Simulation summary

The reaction HF(g) → HF(surface, split or whole) on restructured a-SiO2 terminated by free OH after adsorption of 0.7 HF molecules per nm² (periodic surface cell, 1.45 nm² in area) was studied in r2SCAN+rVV10 (remark: not checked against measurements; a rebuilt layer, which a real surface needn't reach; its edge-sharing tetrahedra may be unusually reactive; one patch of a glass that a learned potential made), where its mean differential reaction energy over the range from zero to this coverage equals -2.64 eV.

The reaction 1/2 Br2(g) → Br(surface) on bare 2×2-reconstructed Si(111) containing adatoms and rest atoms, following bromine adsorption to 11.7 × 10¹⁴ cm⁻² (periodic surface cell, 1.53 nm² in area) was studied in RPBE//r2SCAN+rVV10 (remark: r2SCAN+rVV10 missed its lab check on metals; a rebuilt layer, which a real surface needn't reach; this coverage is unstable against its neighbours, or a lower structure was missed), where its mean differential reaction energy over the range from zero to this coverage equals -1.25 eV and its mean differential reaction energy over the coverage step from 10.4 per nm² to this coverage equals 0.51 eV.

The reaction 1/2 O2(g) → O(surface) on Cl-terminated Ge(111) (one Cl per top Ge) with 7.2 O per nm² adsorbed (periodic surface cell, 1.25 nm² in area) was studied in rev-vdW-DF2//r2SCAN+rVV10 (remark: r2SCAN+rVV10 missed its lab check on metals; a rebuilt layer, which a real surface needn't reach), where its mean differential reaction energy over the range from zero to this coverage equals -2.13 eV and its mean differential reaction energy over the coverage step from 2.4 per nm² to this coverage equals -2.28 eV.

Within r2SCAN+rVV10, the reaction H(g) → H(surface) on initially bare Mo(100), after adsorbing 7.6 H per nm² (0.79 nm² cell) (remark: this method missed its lab check; r2SCAN+rVV10's magnetism here may be an artefact) is found to have a mean differential reaction energy over the range from zero to this coverage of -3.05 eV.